Computed values

compound; symmetry; case; theory; remark; result
Ni5Au intermetallic; Cmmm; -; DFT (r2SCAN); -; "density of states within about 0.4 eV of the Fermi energy 1.111 states/eV per atom; near-E_F spin polarization -72.91 %; highest spin magnetic moment among all atomic sites 0.786 μB"
SrYIr4; F-43m; -; AM05; -; density of states within about 0.4 eV of the Fermi energy 0.802 states/eV per atom
Ba2CuO4 (barium copper oxide); I4/mmm; Ag atom occupying a Cu lattice site (Ag_Cu), 1 out of 5; hybrid DFT (HSE06); doubtful: the cells may differ in a second way, such as a distortion that only some of them made, so their differences needn't come from the stated change; density of states within about 0.4 eV of the Fermi energy 0.104 states/eV per atom
ScHCl; R-3m; Lu substituting for Sc, 1 in 8; rev-vdW-DF2; -; density of states within about 0.4 eV of the Fermi energy 0.250 states/eV per atom
Sr2IrZn7 intermetallic; P-4m2; neutral missing Sr atom (V_Sr), supercell of 30 atoms; vdW-DF; -; density of states within about 0.4 eV of the Fermi energy 0.483 states/eV per atom
ordered Ta0.5Nb0.5C; P31m; neutral Nb self-interstitial (Nb_i), supercell of 36 atoms; r2SCAN+SOC; -; density of states within about 0.4 eV of the Fermi energy 0.454 states/eV per atom
SnPt3Te8 (tin platinum telluride); P-3m1; -; SG4; -; "density of states within about 0.4 eV of the Fermi energy 0.336 states/eV per atom; excess enthalpy over a mechanical mixture of P-3m1 PtTe2 and P-3m1 SnTe2 -2.069 meV per atom"
CoAuSn6; R-3; -; r2SCAN+SOC; -; density of states within about 0.4 eV of the Fermi energy 0.496 states/eV per atom
ScAu4Zn3 intermetallic; P4/mmm; -; HISS; -; density of states within about 0.4 eV of the Fermi energy 0.279 states/eV per atom
Sc3PtC (scandium platinum carbide); Imma; neutral Pt-on-Sc antisite defect (Pt_Sc) (15-fold site), supercell of 30 atoms; HISS; -; density of states within about 0.4 eV of the Fermi energy 0.428 states/eV per atom
ordered Ge0.75Si0.25; R-3; -; HSEsol; -; density of states within about 0.4 eV of the Fermi energy 0.135 states/eV per atom
Nb8Pd intermetallic; I4/mmm; -; rSCAN; -; density of states within about 0.4 eV of the Fermi energy 0.897 states/eV per atom
AgCuS6 (silver copper sulfide); P-1; neutral missing S atom (V_S) (next to 2 Cu and 1 S), supercell of 32 atoms; optPBE-vdW; -; density of states within about 0.4 eV of the Fermi energy 0.325 states/eV per atom
AlB2-type manganese diboride; P6/mmm; S atom occupying a B lattice site (S_B), 1 out of 16; DFT (PBEsol); -; "density of states within about 0.4 eV of the Fermi energy 0.432 states/eV per atom; total magnetic moment per cell 0.004 μB; highest spin magnetic moment among all atomic sites 1.968 μB"
Ta3In; Pm-3n; -; DFT (PBEsol); -; density of states within about 0.4 eV of the Fermi energy 1.223 states/eV per atom
Hf2RuZn intermetallic; P4/mmm; neutral Zn-on-Ru antisite defect (Zn_Ru), supercell of 32 atoms; GAM; -; density of states within about 0.4 eV of the Fermi energy 0.436 states/eV per atom